r2SCAN meta-GGA run on Mg3TeSe2 (Cc) finished: ion-clamped dielectric constant (r²SCAN) = 4.54
r2SCAN meta-GGA run on calcite-type BGaO₃ finished: ion-clamped dielectric constant (r²SCAN) = 3.45
r2SCAN meta-GGA run on BaO₉Te₄ (C2/c, No. 15) finished: ion-clamped dielectric constant (r²SCAN) = 4.07
r2SCAN meta-GGA run on BeS₄Zn₃ (R3m, No. 160) finished: ion-clamped dielectric constant (r²SCAN) = 5.30
r2SCAN meta-GGA run on CrCs₂O₄ (Pnma, No. 62) finished: ion-clamped dielectric constant (r²SCAN) = 2.81
r2SCAN meta-GGA run on Al₃AsSe₃ (Cm, No. 8) finished: ion-clamped dielectric constant (r²SCAN) = 6.00
r2SCAN meta-GGA run on Zn2GeS4 (I-4) finished: ion-clamped dielectric constant (r²SCAN) = 5.72
r2SCAN meta-GGA run on Mg2OsH6 (Fm-3m) finished: ion-clamped dielectric constant (r²SCAN) = 4.68